Calculated properties

At the DFT (PBEsol) level, iron palladium [Pm-3m, no. 221] (remark: not the ground state) shows a mean atomic volume of 14 Å3/atom.
According to DFT (r2SCAN), Ta6CrMo5 [Immm, no. 71] (biaxially strained by +3% in the (010) plane) has a mean atomic volume of 17 Å3/atom.
According to DFT (r2SCAN), SrCd2Au2Al2 [R-3m, no. 166] has a mean atomic volume of 22 Å3/atom.
At the MACE-MPA-0 (machine-learned potential) level, ScIrRh2 [P4/mmm, no. 123] shows a mean atomic volume of 15 Å3/atom.